cyclo-C(CHCH₃)CHCHCHCH adsorbed on the Al/Ni-terminated NiAl(110) surface by r²SCAN+rVV10//rev-vdW-DF2 (remark: the same calculation in rev-vdW-DF2 missed its lab check) -> surface binding energy of the adsorbate, Eb (negative if bound) -1.61 eV, formation energy ΔEf with respect to gaseous CH₄ and H₂ 7.73 eV
SiH₃ on a (2×2)-O overlayer at hcp hollows on Ru(0001), θ_O = 1/4 ML, coverage 0.99 per nm², intact by vdW-DF2 (remark: not checked against measurements; at best metastable, as a reacted form is lower in r2SCAN+rVV10) -> adsorption energy, negative when adsorption is favourable -2.22 eV
N2 adsorbed on Si-terminated hexagonal MoSi2(10-11) by optB88-vdW//rev-vdW-DF2 (remark: the same calculation in rev-vdW-DF2 missed its lab check; the surface itself rearranges) -> surface binding energy of the adsorbate, Eb (negative if bound) -0.13 eV, formation energy ΔEf with respect to gaseous NH₃ and H₂ 1.41 eV
Zn(C2H5)(acac) adsorbed on Cu(111), acac: acetylacetonate by RPBE//rev-vdW-DF2 (remark: the same calculation in rev-vdW-DF2 missed its lab check) -> surface binding energy of the adsorbate, Eb (negative if bound) 0.58 eV, reaction energy to form it from solid zinc and gaseous CH₄, H₂O and H₂ 8.37 eV
atomic F adsorbed on Si(100)-(2×1), with one OH and one H on each dimer, and every OH on the same side of the row, coverage 0.85 per nm² by rev-vdW-DF2//r²SCAN+rVV10 (remark: not checked against measurements; a bond of the surface opens) -> adsorption energy, negative when adsorption is favourable -4.08 eV, energy of adsorption from half an isolated F₂ molecule -2.91 eV
HCl on Ni(111) by rev-vdW-DF2 (remark: this method missed its lab check) -> surface binding energy of the adsorbate, Eb (negative if bound) -0.23 eV
octafluorocyclobutane adsorbed on α-cristobalite SiO2(101) with 4.9 Si-CH3 per nm², coverage 0.61 per nm², intact by HSE06-D3//r²SCAN+rVV10 (remark: not checked against measurements) -> adsorption energy, negative when adsorption is favourable -0.23 eV
atomic Cl adsorbed on fluorinated wurtzite ZnO(10-10), with 11.9 F per nm², coverage 0.75 per nm² by rev-vdW-DF2//r²SCAN+rVV10 (remark: not checked against measurements; the gap nearly closes, so it's sensitive to the cell and method; the surface is metastable, as it has a lower form; a bond of the surface opens) -> adsorption energy, negative when adsorption is favourable -1.31 eV, energy of adsorption from half an isolated Cl₂ molecule 0.10 eV
GaMe3 adsorbed on hydroxylated monoclinic HfO2(-111), with 2.3 terminal OH and 2.3 bridging OH per nm², coverage 0.76 per nm², intact by ωB97M-V//r²SCAN+rVV10 (remark: not checked against measurements) -> adsorption energy, negative when adsorption is favourable -1.35 eV
SiMe3(NMe2) adsorbed on a free monolayer of h-BN, coverage 0.74 per nm², intact by r²SCAN+rVV10 in VASP (remark: not checked against measurements) -> adsorption energy, negative when adsorption is favourable -0.51 eV
1,2,4-triazole adsorbed on bare W(110), coverage 0.88 per nm², intact by r²SCAN+rVV10 (remark: this method missed its lab check) -> adsorption energy, negative when adsorption is favourable -2.57 eV
AlH3(N(CH3)3) adsorbed on Al-terminated θ-CuAl2(001) precovered with 8.2 Cl per nm², 1.46 nm² cell by r²SCAN+rVV10//rev-vdW-DF2 (remark: the same calculation in rev-vdW-DF2 missed its lab check on clean surfaces; the surface itself rearranges) -> surface binding energy of the adsorbate, Eb (negative if bound) -2.32 eV
atomic Cl adsorbed on amorphous Si3N4 with 4.3 F and 4.3 NH per nm², coverage 0.86 per nm² by RPBE-D3//r²SCAN+rVV10 (remark: not checked against measurements; one small patch, and a learned potential made the glass; the surface is metastable, as it has a lower form; a bond of the surface opens) -> adsorption energy, negative when adsorption is favourable -2.35 eV, energy of adsorption from half an isolated Cl₂ molecule -1.05 eV
PH₃ on amorphous Al₂O₃ with 7.2 OH/nm², coverage 0.90 per nm², intact by RPA@PBEsol//r²SCAN+rVV10 (remark: not checked against measurements; one small patch, and a learned potential made the glass; the surface is metastable, as it has a lower form) -> adsorption energy, negative when adsorption is favourable -0.35 eV
NO adsorbed at the Ni-terminated (100) face of δ-Ni₂Si, with axes b < a < c by optB88-vdW//rev-vdW-DF2 (remark: the same calculation in rev-vdW-DF2 missed its lab check) -> surface binding energy of the adsorbate, Eb (negative if bound) -2.08 eV, E_form (ref. NH₃(g), H₂O(g), H₂(g)) 2.02 eV
SiF₂ adsorbate on a substrate-free MoS₂ monolayer, coverage 0.72 per nm², intact by ωB97M-V//r²SCAN+rVV10 (remark: not checked against measurements) -> adsorption energy, negative when adsorption is favourable -0.26 eV